Computed values

Cd3HgZnS5 [Cm, monoclinic] by Stillinger-Weber (force field) (remark: without LO-TO splitting) -> highest optical phonon frequency at Γ 431 1/cm
ordered Mo0.5W0.5Se2 [P-6m2, hexagonal] by PBE+D3(BJ) -> V/N 19.7 Å³/atom
zinc-blende beryllium selenide, -2.4% strain applied along the [111] axis by PBE+SOC -> computed minimum direct band gap 4.202 eV; vs measured: unstrained BeSe (zincblende, F-43m): smallest direct gap = 5.5 eV (direct gap at zone centre)
half-Heusler HfPtSn, at the lattice parameters of TiPtSn by LDA -> orientationally averaged effective hole mass (harmonic average) 0.412 m_e
Co2AuCu3Sn6 [P312, trigonal], +1.2% strain applied along the [11-20] axis by MACE-MPA-0 (machine-learned potential) -> strain energy 0.625 meV atom⁻¹, σ (uniaxial, tension positive) 0.867 GPa
WPtSe2Te2 [P3m1] by rev-vdW-DF2 (remark: doubtful) -> lattice parameter c 12.26 Å
MgNi2V2O8 [P2_1/c, monoclinic] by PBE+U -> V/N 13.7 Å³/atom
PtAu [P4/mmm, tetragonal], (110) plane strained biaxially by -0.5% by revPBE -> V/N 17.1 Å³/atom